crystal	symmetry	system	theory	result
CuAu-ordered Ga2SbAs	P-4m2	-1.6% biaxial strain in the (110) plane	DFT (LDA)	lowest zone-centre optic mode frequency (negative when imaginary) 57.65 cm⁻¹
tetragonal ordered Ti0.5Hf0.5C	P4/mmm, tetragonal	-	DFT-PBE	lowest zone-centre optic mode frequency (negative when imaginary) 217.5 cm⁻¹
GeCO4	F-43m	-	DFT-PBEsol	lowest zone-centre optic mode frequency (negative when imaginary) -251.2 cm⁻¹; mean clamped-ion dielectric constant 2.591; static refractive index n(0) averaged over directions 1.610; linear birefringence (e-ray index minus o-ray index) 0.000
LaIr3Si2	P6/mmm	-	DFT-PBEsol	lowest zone-centre optic mode frequency (negative when imaginary) 68.70 cm⁻¹
orthorhombic ordered Ge0.125Si0.875	Amm2, orthorhombic	under 1.5 GPa pressure	Tersoff (force field)	lowest zone-centre optic mode frequency (negative when imaginary) 136.3 cm⁻¹
monoclinic indium monoselenide	-	under 1 GPa pressure	PBE+D3(BJ)	lowest zone-centre optic mode frequency (negative when imaginary) 43.34 cm⁻¹
tetragonal K4PtNiH4	P4/mmm, tetragonal	-1% [110] uniaxial strain	MACE-MPA-0+D3(BJ) (machine-learned potential)	lowest zone-centre optic mode frequency (negative when imaginary) 32.00 cm⁻¹
hexagonal ReSSe	P-6m2, hexagonal	-	PBE+D3(BJ)	lowest zone-centre optic mode frequency (negative when imaginary) 28.73 cm⁻¹
monoclinic ordered Ga0.75Al0.25As	Cm, monoclinic	+1% biaxial strain in (001), no Poisson relaxation	DFT-PBEsol	lowest zone-centre optic mode frequency (negative when imaginary) 61.72 cm⁻¹
BP	-	sheet	PET-OMat-S (machine-learned potential)	lowest zone-centre optic mode frequency (negative when imaginary) 295.2 cm⁻¹
hexagonal gold(I) chloride	P6_3mc, hexagonal	-	PBE+D3	lowest zone-centre optic mode frequency (negative when imaginary) -75.55 cm⁻¹
β-magnesium chloride	-	+1.5% biaxial strain in (0001), no Poisson relaxation	r²SCAN+D3(BJ)	lowest zone-centre optic mode frequency (negative when imaginary) 160.3 cm⁻¹